Simulation summary

r2SCAN+rVV10 gives amorphous 71.2HfO₂-24.1ZrO₂-4.7Al₂O₃ (mol%) (remark: a learned potential made the glass) an electronic dielectric constant ε_el of 4.32 and an ε_s of 19.2.
r2SCAN+rVV10 predicts that amorphous 61.3ZrO₂-31.2MgO-7.5La₂O₃ (mol%) (remark: a learned potential made the glass) has an electronic dielectric constant ε_el of 4.18 and an ε_s of 21.5.
r2SCAN+rVV10 gives amorphous 39.1Al₂O₃-37.7HfO₂-17.4SiO₂-5.8La₂O₃ (mol%) (remark: a learned potential made the glass) an electronic dielectric constant ε_el of 3.27 and an ε_s of 12.2.
r2SCAN+rVV10 predicts that amorphous La61Hf34Ta5 oxide (remark: a learned potential made the glass) has an electronic dielectric constant ε_el of 4.38 and an ε_s of 26.8.
r2SCAN+rVV10 predicts that amorphous 50.5Al₂O₃-29.7Lu₂O₃-19.8TiO₂ (mol%) (remark: a learned potential made the glass) has an electronic dielectric constant ε_el of 3.44 and an ε_s of 12.3.
r2SCAN+rVV10 predicts that amorphous Si78B13Al9 oxynitride with 71% N (remark: a learned potential made the glass) has an electronic dielectric constant ε_el of 3.50 and an ε_s of 7.21.
r2SCAN+rVV10 predicts that amorphous 62.5ZrO₂-25Bi₂O₃-12.5TiO₂ (mol%) (remark: a learned potential made the glass) has an electronic dielectric constant ε_el of 5.07 and an ε_s of 31.6.
r2SCAN+rVV10 predicts that amorphous 52.7Ta₂O₅-47.3SiO₂ (mol%) (remark: a learned potential made the glass) has an electronic dielectric constant ε_el of 3.58 and an ε_s of 13.8.
r2SCAN+rVV10 gives a-Si₁₉C₄₂H₃₉ (1.984 g/cc) (remark: a learned potential made the glass) an electronic dielectric constant ε_el of 4.66 and an ε_s of 5.95.
r2SCAN+rVV10 gives amorphous Al79Ba21 oxide (remark: a learned potential made the glass) an electronic dielectric constant ε_el of 2.81 and an ε_s of 9.57.
r2SCAN+rVV10 predicts that amorphous 57.9In₂O₃-15Al₂O₃-14Ga₂O₃-13.1SnO₂ (mol%) (remark: a learned potential made the glass) has an electronic dielectric constant ε_el of 4.08 and an ε_s of 14.4.
r2SCAN+rVV10 predicts that amorphous 49.4ZnO-17.6Ga₂O₃-16.5SnO₂-16.5WO₃ (mol%) (remark: a learned potential made the glass) has an electronic dielectric constant ε_el of 3.88 and an ε_s of 14.6.
r2SCAN+rVV10 predicts that amorphous 62TiO₂-38ZrO₂ (mol%) (remark: a learned potential made the glass) has an electronic dielectric constant ε_el of 5.37 and an ε_s of 29.0.
r2SCAN+rVV10 gives a-Ge₁₀Se₉₀ (remark: a learned potential made the glass) an electronic dielectric constant ε_el of 6.83 and an ε_s of 8.64.
r2SCAN+rVV10 predicts that amorphous 34BaO-8ZrO₂-58TeO₂ (mol%) (remark: a learned potential made the glass) has an electronic dielectric constant ε_el of 3.73 and an ε_s of 16.6.
r2SCAN+rVV10 gives a-Ga₂₆Ge₁₂Se₆₂ (remark: a learned potential made the glass) an electronic dielectric constant ε_el of 6.52 and an ε_s of 10.6.
r2SCAN+rVV10 predicts that amorphous Al55Si29Na16 oxide (remark: a learned potential made the glass) has an electronic dielectric constant ε_el of 2.43 and an ε_s of 6.45.
r2SCAN+rVV10 predicts that a-Si₀.₉Y₀.₁O₀.₈₁₈N₀.₇₅₅ (remark: a learned potential made the glass) has an electronic dielectric constant ε_el of 3.18 and an ε_s of 7.15.
r2SCAN+rVV10 predicts that amorphous Zr64Y36 oxynitride with 20% N (remark: a learned potential made the glass) has an electronic dielectric constant ε_el of 4.97 and an ε_s of 24.0.
r2SCAN+rVV10 gives a-As₅Se₅₁S₄₄ (remark: a learned potential made the glass) an electronic dielectric constant ε_el of 5.99 and an ε_s of 6.98.
r2SCAN+rVV10 predicts that amorphous 71.9ZnO-12.4In₂O₃-15.7ZrO₂ (mol%) (remark: a learned potential made the glass) has an electronic dielectric constant ε_el of 4.37 and an ε_s of 17.0.
r2SCAN+rVV10 predicts that amorphous 44.6Al₂O₃-20.7B₂O₃-26.4SiO₂-8.3SrO (mol%) (remark: a learned potential made the glass) has an electronic dielectric constant ε_el of 2.53 and an ε_s of 6.67.
r2SCAN+rVV10 gives a-Ge₂₄As₁₅S₃₂Te₂₉ (remark: a learned potential made the glass) an electronic dielectric constant ε_el of 9.06 and an ε_s of 13.3.
r2SCAN+rVV10 gives a-Si₄₄N₂₃H₃₃ (2.417 g/cc) (remark: a learned potential made the glass) an electronic dielectric constant ε_el of 8.05 and an ε_s of 11.9.